Calculated properties

* NiGe3P4 (space group #121): DFT (r2SCAN) bulk modulus 92 GPa